Computed values

Compound, Symmetry, System, Method, Mean density of states in a window of roughly ±0.2 eV centred on EF [states/eV per atom], Elastic strain energy [meV atom⁻¹], "Average in-plane normal stress (+ tensile, − compressive) [GPa]"
Ag2SrSi2, "I4/mmm, no. 139", "+3% biaxial strain parallel to (001), zero out-of-plane strain", PBEsol, 0.318, 17.97, 4.599